HSE gives N on Si's site near the interface of pseudomorphic Si0.75Ge0.25 on Si(001) (7.9 Å into the Si0.75Ge0.25 from interface 1) (remark: one site in one model; this method missed its lab check) an ε(+1/0) − E_VBM, Si0.75Ge0.25 of 0.16 eV and an ε(0/-1) − E_VBM, Si0.75Ge0.25 of 0.58 eV.

ωB97X-D3(BJ) gives the transition state of the gas-phase silylation Cu(dmap)2 + SiHCl3 → Cu(SiCl3)(dmap) + Hdmap (doublet path, step 2 of 2; Hdmap: 1-dimethylamino-2-propanol, dmap: 1-dimethylamino-2-propoxide) a Cu-N internuclear distance for the bond broken in going from reactants to products of 2.04 Å, a Cu-N MBO (bond broken on reaction) of 0.81, a H-Si internuclear distance for the bond broken in going from reactants to products of 2.25 Å, a H-Si MBO (bond broken on reaction) of 0.30, a r_Cu–Si (bond formed during the reaction) of 3.10 Å and a Cu-Si Mayer bond order (bond formed by the reaction) of 0.17.

r2SCAN on HSE06 geometries gives the sulfur-magnesium pair (SO–MgGa) in beta-gallium oxide [C2/m] (charge 0, spin 1/2, on the O site with 3 Ga at a mean 1.91 Å and the Ga site with 6 O at a mean 2.00 Å, about C1 symmetry, nucleus: Ga with 6 O at 1.92 to 2.07 Å, 3.19 Å from the atom with the most spin) (remark: this charge is never the stable one; the isotropic part lacks core polarization; in a test radical the isotropic part was over 25% off the all-electron value) a ⁶⁹Ga isotropic hyperfine coupling of -23.8 MHz and a Ga-69 dipolar hyperfine constant A_dip (A∥ = A_iso + 2A_dip) of -0.51 MHz.

r²SCAN predicts that O vacancy close to the Ge(001)/GeO2 interface (0.6 Å into the amorphous GeO2 from interface 1, total charge 0, reaction: among the atoms of Ge-Ge + NH3, a step that breaks N-H and forms Ge-H) (remark: one path at one site in one model; an end point may not be fully relaxed; not checked against measurements) has a final-state energy relative to the isolated neutral site and gas-phase NH3 of -0.57 eV.

r2SCAN+rVV10//rev-vdW-DF2 gives the reaction Ru(acac)2(CO)2* → Ru(acac)2(CO)* + CO* on Ru(10-15) precovered with 5.9 NH per nm² (1.69 nm² cell, acac: acetylacetonate) (remark: the same calculation in rev-vdW-DF2 missed its lab check on clean surfaces' barriers; the layer rearranges into a higher form than its reference, and a lower one may exist; the search may have missed a lower arrangement of the layer; the barrier may be far too high, as the top wasn't joined to the reactant; no saddle, as the path falls straight to the products) a top of the proposed energy profile, referenced to the adsorbed reactant of 0.27 eV and an apparent barrier along the proposed path, referenced to the gas-phase reactant of -2.54 eV.

harmonic transition-state theory on RPBE//rev-vdW-DF2 gives surface decomposition of Ir(C2H4)* to Ir* + C2H4* over Ir(100) (remark: an earlier saddle may be higher) a log10(k_f/s⁻¹) at 200 °C of 1.7, a log10(k_f/s⁻¹) at 300 °C of 3.6, a log10(k_f/s⁻¹) at 400 °C of 4.8 and a log10 k_b (s⁻¹ per site, unit coverages) at 300 °C of 8.5.

r²SCAN predicts that diffusion of the pair of substitutional Ti and a vacancy on Si sites in bulk fluorite NiSi2 (remark: not checked against measurements) has an E_m of 1.37 eV.

optB88-vdW//rev-vdW-DF2 gives SiH3SiHSiH3 adsorbed on Ru/Si-terminated CsCl-type RuSi(110) precovered with 6.2 CO per nm² (0.97 nm² cell) (remark: the same calculation in rev-vdW-DF2 missed its lab check on clean surfaces; an adsorbed state may be short-lived) a formation energy ΔE_f with respect to gaseous SiH4 and H2 of -0.87 eV.

r2SCAN+rVV10 on rescaled r2SCAN geometries gives interstitial F in Zr [P63/mmc] (under 1 bar of F2, if no compound forms) (remark: not checked against measurements; beyond the dilute limit, so only a formal value) a base-10 logarithm of the solid solubility of fluorine at 100 °C in atoms per matrix atom of 54.2, a base-10 logarithm of the solid solubility of fluorine at 400 °C in atoms per matrix atom of 28.2 and a base-10 logarithm of the solid solubility of fluorine at 800 °C in atoms per matrix atom of 16.2.

transition-state theory on HSE06-D3(BJ)//r2SCAN+rVV10 gives the reaction SiCl2(g) + CH3* → CH2(SiHCl2)* (insertion in a surface bond) at a surface Si atom on otherwise H-passivated 4H-SiC (11-20) surface (an adjacent carbon terminated by hydrogen, lateral cell area 1.07 nm²) (remark: not checked against measurements; a higher saddle may lie on the way) a base-10 logarithm of the forward reaction rate (s⁻¹ per vacant site) for the gaseous reactant at 1 Torr and 1100 °C of -3.4, a base-10 logarithm of the forward reaction rate (s⁻¹ per vacant site) for the gaseous reactant at 1 Torr and 1350 °C of -2.5, a base-10 logarithm of the forward reaction rate (s⁻¹ per vacant site) for the gaseous reactant at 1 Torr and 1600 °C of -1.8, a common logarithm of the rate coefficient in s⁻¹ for reaction from the adsorbed state at T = 1100 °C of 4.6, a common logarithm of the rate coefficient in s⁻¹ for reaction from the adsorbed state at T = 1350 °C of 5.9 and a common logarithm of the rate coefficient in s⁻¹ for reaction from the adsorbed state at T = 1600 °C of 6.8.

G0W0@ωB97X-D3(BJ)//ωB97X-D3(BJ) predicts that gaseous WOCl4(OMe2) (name: tetrachloro(dimethyl ether)oxotungsten) (remark: not checked against measurements) has a binding energy of occupied level 1 counted down from the HOMO, degenerate levels counted once of 10.7 eV, a binding energy of occupied level 2 counted down from the HOMO, degenerate levels counted once of 11.3 eV, a binding energy of occupied level 3 counted down from the HOMO, degenerate levels counted once of 11.5 eV, a binding energy of occupied level 4 counted down from the HOMO, degenerate levels counted once of 11.5 eV, a binding energy of occupied level 5 counted down from the HOMO, degenerate levels counted once of 11.8 eV and a binding energy of occupied level 6 counted down from the HOMO, degenerate levels counted once of 12.1 eV.

HSE06 on r2SCAN geometries gives a Ga atom (bonded to 4 O; to 5 O without the defect; 2.42 Å from the defect) at an O vacancy (charge +2; the missing O was bonded to 4 Ga; nearest metals Ga at 2.1 Å, Ga at 2.3 Å, Ga at 2.4 Å, Ga at 2.7 Å and Ga at 3.1 Å) in a-InGaO (In:Ga = 1:5) (remark: such values missed their lab check; a learned potential made the glass; includes a lasting rearrangement of the glass) a C_Q(⁷¹Ga) of -9.9 MHz.

r2SCAN on HSE06 geometries gives the lithium-boron pair (LiAl–BAl) in wurtzite aluminum nitride [P6_3mc] (charge -1, spin 1/2, about C1 symmetry, nucleus: B with 4 N at 1.60 to 1.67 Å, part of the defect, 1.6 Å from the atom with the most spin) (remark: in a test radical the isotropic part was over 25% off the all-electron value) an isotropic hyperfine parameter a for ¹¹B of -25.6 MHz and a b(¹¹B) (A∥ = a + 2b) of 2.25 MHz.

rev-vdW-DF2 predicts that the step MoCl5* + Al* → MoCl4* + AlCl* on Mo(321) with a preadsorbed Al coverage of 5.4 nm⁻² (surface cell area 1.11 nm²) (remark: this method missed its lab check on clean surfaces' barriers; it may split as it lands) has a barrier height from the separately adsorbed reactants of 0.22 eV.

rev-vdW-DF2 gives the reaction Ni(cyclo[CCHCHCHCH])(CH2CHCH2)* → Ni(CH2CHCH2)* + cyclo[CCHCHCHCH]* on Ni/Si-terminated NiSi(010) (axes b < a < c) a Ni-C bond length in the transition state (breaking bond) of 2.73 Å, a ν‡ (magnitude of the imaginary frequency, fixed slab) of 86 cm-1, a net adsorbate charge at the transition state from Bader analysis of -1.86 e and a zero-point energy contribution to the forward activation barrier of -0.01 eV.

HSE predicts that Sr on Zr's site in monoclinic ZrO2 [P21/c] (charge -1, spin 1/2, about C1 symmetry, nucleus: Sr with 7 O at 2.29 to 2.49 Å, part of the defect, 2.38 Å from the atom with the most spin) (remark: this charge is never the stable one; the sign means little, as η is near 1) has a ⁸⁷Sr quadrupole coupling e²Qq/h of 71.5 MHz and an asymmetry parameter η of 0.90.